Computed values

| crystal | case | functional | remark | result |
|---|---|---|---|---|
| amorphous InGaZnO_x (In/Ga/Zn molar ratio 2/1/3) | O atom (bonded to 2 Ga and 1 Zn at 1.82 to 1.97 Å), quenched sample no. 6, free of defects | r2SCAN meta-GGA | such values missed their lab check; a learned potential made the glass | ¹⁷O quadrupole coupling constant (C_Q) 5.30 MHz; electric-field-gradient (EFG) asymmetry η 0.43 |
| amorphous InGaZnO_x (In/Ga/Zn molar ratio 1/2/1) | O atom (bonded to 2 Ga and 2 Zn at 1.88 to 2.14 Å), quenched sample no. 5, free of defects | HSE06 on r2SCAN geometries | such values missed their lab check; a learned potential made the glass; the sign means little, as η is near 1 | ¹⁷O quadrupole coupling constant (C_Q) 1.88 MHz |
| amorphous In-Ga oxide (In:Ga = 1:1) | O atom (bonded to 3 Ga at 1.84 to 1.98 Å), defect-free, quenched sample 7 | r2SCAN meta-GGA | such values missed their lab check; a learned potential made the glass | ¹⁷O quadrupole coupling constant (C_Q) 4.48 MHz; electric-field-gradient (EFG) asymmetry η 0.66 |
| amorphous ternary oxide containing indium and zinc in a mole ratio of 1 to 5 | O atom (bonded to 2 In and 2 Zn at 1.99 to 2.17 Å), quenched sample no. 4, free of defects | HSE06 on r2SCAN geometries | such values missed their lab check; a learned potential made the glass | ¹⁷O quadrupole coupling constant (C_Q) 2.99 MHz |